Within ωB97X-D3(BJ), gaseous ZrCl3(dmp)⁺ (doublet, cation of: trichloro(3-dimethylaminopropyl)zirconium) is found to have a smallest zirconium–chlorine internuclear separation (central atom to ligand) of 2.296 Å, a longest Zr(center)–Cl(ligand) distance of 2.304 Å, a center–ligand internuclear distance R(Zr–C) of 2.773 Å, a Zr–N distance of 2.270 Å, a C-Zr-Cl bond angle (min.) of 77 ° and a widest C–Zr–Cl angle of 163 °.